Simulation summary

Calculations on GeScZn2 in P4/mmm with r2SCAN meta-GGA yield an electronic density of states near the Fermi level (within about 0.4 eV) of 0.282 states/eV per atom.
Calculations on Ni(Co) in CoW in P63/mmc (1 in 18) with r2SCAN meta-GGA yield an electronic density of states near the Fermi level (within about 0.4 eV) of 0.851 states/eV per atom.
Calculations on Hg(Zn) (site 3 of 3) in Ca2SrZn9 in C2/m (1 in 27) with DFT (PBEsol) yield an electronic density of states near the Fermi level (within about 0.4 eV) of 0.423 states/eV per atom.
Calculations on Pd20Te7 in R-3 with SG4 yield an electronic density of states near the Fermi level (within about 0.4 eV) of 0.461 states/eV per atom.
With BEEF-vdW, we obtain for S(C) (next to 3 Nb, 1 Ta and 2 Ti) in C6Nb4TaTi in P1 (1 in 18) an electronic density of states near the Fermi level (within about 0.4 eV) of 0.347 states/eV per atom.
With DFT (PBEsol), we obtain for Ge2TaV2Zr in P4mm an electronic density of states near the Fermi level (within about 0.4 eV) of 0.500 states/eV per atom.
With rVV10, we obtain for neutral Va(Se) (site 6 of 7) in Pt3SSe7V in Pm (24-atom cell) an electronic density of states near the Fermi level (within about 0.4 eV) of 0.330 states/eV per atom, a spin polarization near the Fermi level of 29.90 %, a total magnetization of the cell of 2.125 Bohr magnetons and a largest atomic spin magnetic moment of 1.100 Bohr magnetons.
With optB88-vdW, we obtain for N(O) (next to 2 Cu) in Ba2CuO3 in Immm (16.7% N) an electronic density of states near the Fermi level (within about 0.4 eV) of 0.327 states/eV per atom.
With DFT (PBEsol), we obtain for Ag5Au4Pd in P4/mmm an electronic density of states near the Fermi level (within about 0.4 eV) of 0.327 states/eV per atom.
Calculations on neutral O(i) in Bi3Ga3Sc10 in P-62m (32-atom cell) with DFT (PBEsol) yield an electronic density of states near the Fermi level (within about 0.4 eV) of 0.746 states/eV per atom.
With r2SCAN meta-GGA, we obtain for Zn(Ag) in Ag2GaSnSr in I4mm (1 in 10) an electronic density of states near the Fermi level (within about 0.4 eV) of 0.391 states/eV per atom.
Calculations on GaPd2Y2 in P4/mbm with r2SCAN meta-GGA yield an electronic density of states near the Fermi level (within about 0.4 eV) of 0.558 states/eV per atom.
Calculations on a neutral Zr-on-Nb antisite in HfZrNb2S8 in C2/m (24-atom cell) with rVV10 yield an electronic density of states near the Fermi level (within about 0.4 eV) of 0.366 states/eV per atom.
Calculations on Ag8CuIn5 in P3m1 with DFT (PBEsol) yield an electronic density of states near the Fermi level (within about 0.4 eV) of 0.313 states/eV per atom.
Calculations on neutral Pd(Cu) in As2CuPdSr2 in P-6m2 (24-atom cell) with v2-sregTM (remark: doubtful) yield an electronic density of states near the Fermi level (within about 0.4 eV) of 0.395 states/eV per atom.
With DFT-LDA, we obtain for Hf2Pd9Sn in P4/mmm an electronic density of states near the Fermi level (within about 0.4 eV) of 0.164 states/eV per atom.
Calculations on As2Ga3P in C2/m with MGGAC yield an electronic density of states near the Fermi level (within about 0.4 eV) of 0.436 states/eV per atom.
With DFT-LDA, we obtain for C3MoNTi3 in R3m an electronic density of states near the Fermi level (within about 0.4 eV) of 0.366 states/eV per atom.
With r2SCAN+rVV10, we obtain for neutral Pt(In) in InPtV6 in Pm-3 (32-atom cell) an electronic density of states near the Fermi level (within about 0.4 eV) of 1.132 states/eV per atom.
Calculations on FeHfP in Pnma with HSE06 hybrid DFT yield an electronic density of states near the Fermi level (within about 0.4 eV) of 0.451 states/eV per atom.
With BEEF-vdW, we obtain for neutral Va(Ga) in Ga2MnO8Sb in Cmmm (24-atom cell) an electronic density of states near the Fermi level (within about 0.4 eV) of 0.469 states/eV per atom, a spin polarization near the Fermi level of 57.34 %, a total magnetization of the cell of 1.121 Bohr magnetons and a largest atomic spin magnetic moment of 1.656 Bohr magnetons.
With HSE06 hybrid DFT, we obtain for Ga(Al) in Al2CuRh3 in P4/mmm (1 in 8) an electronic density of states near the Fermi level (within about 0.4 eV) of 0.334 states/eV per atom.
Calculations on In3La2Zn2 in P21/m with DFT (PBEsol) yield an electronic density of states near the Fermi level (within about 0.4 eV) of 0.511 states/eV per atom.
Calculations on Rh(Co) in A15 CoV3 (1 in 8) with v2-sregTM yield an electronic density of states near the Fermi level (within about 0.4 eV) of 1.010 states/eV per atom.
With r2SCAN meta-GGA, we obtain for O(N) in Ca3MgN in Pm-3m (1 in 7) an electronic density of states near the Fermi level (within about 0.4 eV) of 0.601 states/eV per atom.
Calculations on Al(Si) in CLaSi2W2 in P4/mmm (1 in 8) with r2SCAN meta-GGA yield an electronic density of states near the Fermi level (within about 0.4 eV) of 0.413 states/eV per atom.
With AM05, we obtain for Au substituting for Ni in Pd3NiGa4 in R3 (1 in 4) an electronic density of states near the Fermi level (within about 0.4 eV) of 0.267 states/eV per atom.
With EV93, we obtain for neutral Va(Ta) in MnPt2Ta in P4/mmm (32-atom cell) an electronic density of states near the Fermi level (within about 0.4 eV) of 0.444 states/eV per atom, a spin polarization near the Fermi level of -63.68 %, a total magnetization of the cell of 20.15 Bohr magnetons and a largest atomic spin magnetic moment of 3.338 Bohr magnetons.
With DFT (PBEsol), we obtain for Nb substituting for Ti in AlB2-type TiB2 in P6/mmm (6.25% Nb) an electronic density of states near the Fermi level (within about 0.4 eV) of 0.159 states/eV per atom.
With DFT (PBEsol), we obtain for a neutral Mg vacancy (next to 10 Mg and 2 Sn) in Mg14NiSn in P-6m2 (32-atom cell) an electronic density of states near the Fermi level (within about 0.4 eV) of 0.408 states/eV per atom.
With r2SCAN meta-GGA, we obtain for a neutral H interstitial in ScCoP in Pnma (24-atom cell) an electronic density of states near the Fermi level (within about 0.4 eV) of 0.614 states/eV per atom.
With r2SCAN+SOC, we obtain for Pd(Ti) in rocksalt titanium nitride in Fm-3m (1 in 27) an electronic density of states near the Fermi level (within about 0.4 eV) of 0.376 states/eV per atom.